Q: What does GGA-PBEsol give for tetragonal NbSbTe (space group P4/nmm)?
A: The atomic volume is 23.0 Å³/atom.

Task: estimate the r²SCAN result for orthorhombic CuNiO2 (space group Pmmm) (under uniaxial strain of +0.5% in the [010] direction).
Answer: atomic volume 10.2 Å³/atom

Q: What does r2SCAN+D3(BJ) give for monoclinic TiZrSe2Te2 (space group C2/m)?
A: The atomic volume is 26.5 Å³/atom.

Task: estimate the HSE06 result for triclinic AgAu3Hg4S4 (space group P-1) (biaxially strained by +1.5% in the (100) plane).
Answer: atomic volume 26.7 Å³/atom